DFT results

r2SCAN+rVV10 predicts that Y3Sb2Te (space group P-3m1) has an E_form of -1.5 eV atom⁻¹.
DFT (r2SCAN) predicts that PdNi₂MnN (space group P4/mmm) has a dip position in the reflection spectrum of 470 nm and a minimum reflectance of the dip of 42 %.
r2SCAN shifted to the HSE06 gap predicts that Pu₂CdRb₃O₉ (space group Cm) has a refractive index at 589 nm for light polarized at 21° to a of 2.32, a refractive index along the b axis at 589 nm of 2.41 and a refractive index (589 nm, 22° from c) of 2.43.
DFT (r2SCAN) gives Bi₂Ti₂CaO (space group P4/mmm) an absolute value of the nuclear quadrupole coupling constant of titanium of 47.6 MHz, a highest nuclear quadrupole resonance frequency of titanium of 10.1 MHz, a Vzz(Bi) of -10.3 ×10²¹ V/m², a quadrupole asymmetry parameter for bismuth of 0.83, an absolute value of the nuclear quadrupole coupling constant of bismuth of 105 MHz and a highest nuclear quadrupole resonance frequency of bismuth of 16.5 MHz.